Calculated properties

## SnNi$_{2}$Sc$_{2}$ (space group P4/mbm), elements: metals
r2SCAN results
energy of the cheapest swap of two unlike atoms: 1.58 eV

## Sb$_{2}$TeSe$_{2}$ (space group P2$_{1}$/c), elements: metals
r2SCAN+rVV10 results
energy of the cheapest swap of two unlike atoms: 1.40 eV

## WAg$_{2}$Se$_{4}$ (space group I-42m), elements: metals
r2SCAN results
energy of the cheapest swap of two unlike atoms: 2.33 eV

## LaAsS (space group Pnma), elements: metals
r2SCAN results
energy of the cheapest swap of two unlike atoms: 4.69 eV

## SrIr2 (space group Fd-3m), elements: metals
r2SCAN results
energy of the cheapest swap of two unlike atoms: 4.15 eV

## Bi$_{2}$CaO$_{5}$ (space group Pbca)
r2SCAN results
energy of the cheapest swap of two unlike atoms: 0.83 eV

## Al$_{3}$Os$_{2}$ (space group I4/mmm)
r2SCAN results
energy of the cheapest swap of two unlike atoms: 2.06 eV

## Pr3RhTe4 (praseodymium rhodium telluride) (space group P3_2)
r2SCAN+rVV10 results
remark: another defect is cheaper
energy of the cheapest swap of two unlike atoms: 5.24 eV